DFT results

With r2SCAN meta-GGA, we obtain for AgZn$_2$InS$_4$ (No. 121) a Bader partial charge averaged over Ag sites of 0.40 e, a Bader partial charge averaged over Zn sites of 0.97 e, a Bader partial charge averaged over In sites of 1.35 e and a Bader partial charge averaged over S sites of -0.93 e.

Calculations on Ni$_5$Pt$_6$In (No. 10) with r2SCAN meta-GGA yield a Bader partial charge averaged over Ni sites of 0.42 e, a Bader partial charge averaged over Pt sites of -0.52 e and a Bader partial charge averaged over In sites of 0.99 e.

Calculations on La$_8$CoNiRu$_2$ (No. 10) with r2SCAN meta-GGA yield a Bader partial charge averaged over La sites of 0.93 e, a Bader partial charge averaged over Co sites of -1.75 e, a Bader partial charge averaged over Ni sites of -1.69 e and a Bader partial charge averaged over Ru sites of -1.98 e.

With r²SCAN+rVV10, we obtain for C$_{13}$H$_{16}$O$_3$ (No. 4) a Bader partial charge averaged over C sites of 0.18 e, a Bader partial charge averaged over H sites of 0.08 e and a Bader partial charge averaged over O sites of -1.19 e.

Calculations on Ni$_2$Zn$_3$Sn$_2$ (No. 194) with r2SCAN meta-GGA yield a Bader partial charge averaged over Ni sites of -0.52 e, a Bader partial charge averaged over Zn sites of 0.15 e and a Bader partial charge averaged over Sn sites of 0.29 e.

With r²SCAN+rVV10, we obtain for NaSCN·2H$_2$O (No. 2) a Bader partial charge averaged over Na sites of 0.89 e, a Bader partial charge averaged over C sites of 0.53 e, a Bader partial charge averaged over O sites of -1.25 e, a Bader partial charge averaged over N sites of -1.43 e, a Bader partial charge averaged over H sites of 0.60 e and a Bader partial charge averaged over S sites of 0.10 e.

Calculations on Ni$_6$AuZnN$_2$ (No. 225) with r2SCAN meta-GGA yield a Bader partial charge averaged over Ni sites of 0.45 e, a Bader partial charge averaged over Au sites of -0.55 e, a Bader partial charge averaged over Zn sites of 0.29 e and a Bader partial charge averaged over N sites of -1.22 e.

With r2SCAN meta-GGA, we obtain for Th6Mn23-type Hf$_6$Co$_{23}$ a Bader partial charge averaged over Hf sites of 1.49 e and a Bader partial charge averaged over Co sites of -0.39 e.

With r²SCAN+U+rVV10, we obtain for Ga$_2$VI$_8$ (No. 12) a Bader partial charge averaged over Ga sites of 1.04 e, a Bader partial charge averaged over V sites of 1.23 e and a Bader partial charge averaged over I sites of -0.41 e.

With r2SCAN meta-GGA, we obtain for YNiRhGa$_2$ (No. 129) a Bader partial charge averaged over Y sites of 1.79 e, a Bader partial charge averaged over Ni sites of -0.82 e, a Bader partial charge averaged over Rh sites of -0.93 e and a Bader partial charge averaged over Ga sites of -0.02 e.

With r2SCAN meta-GGA, we obtain for SrCaCuGe3 (Fmmm) a Bader partial charge averaged over Sr sites of 1.38 e, a Bader partial charge averaged over Ca sites of 1.42 e, a Bader partial charge averaged over Cu sites of -0.38 e and a Bader partial charge averaged over Ge sites of -0.81 e.

Calculations on SrAu2(SO4)4 (C2/m) with r2SCAN meta-GGA yield a Bader partial charge averaged over Sr sites of 1.78 e, a Bader partial charge averaged over Au sites of 1.31 e, a Bader partial charge averaged over S sites of 4.05 e and a Bader partial charge averaged over O sites of -1.29 e.

With r2SCAN meta-GGA, we obtain for NdRhIn (No. 189) a Bader partial charge averaged over Nd sites of 1.45 e, a Bader partial charge averaged over Rh sites of -1.38 e and a Bader partial charge averaged over In sites of -0.06 e.

With r²SCAN+rVV10, we obtain for C$_{10}$H$_8$FNO$_2$S (No. 2) a Bader partial charge averaged over C sites of 0.12 e, a Bader partial charge averaged over H sites of 0.11 e, a Bader partial charge averaged over O sites of -1.37 e, a Bader partial charge averaged over N sites of -1.25 e, a Bader partial charge averaged over S sites of 2.68 e and a Bader partial charge averaged over F sites of -0.68 e.

With r²SCAN+rVV10, we obtain for Hg$_2$Tl$_6$SeS$_2$ (No. 12) a Bader partial charge averaged over Hg sites of -0.08 e, a Bader partial charge averaged over Tl sites of 0.49 e, a Bader partial charge averaged over Se sites of -0.85 e and a Bader partial charge averaged over S sites of -0.95 e.

Calculations on K2MgZr2Se6 (C2/m) with r²SCAN+rVV10 yield a Bader partial charge averaged over K sites of 0.81 e, a Bader partial charge averaged over Mg sites of 1.69 e, a Bader partial charge averaged over Zr sites of 2.09 e and a Bader partial charge averaged over Se sites of -1.25 e.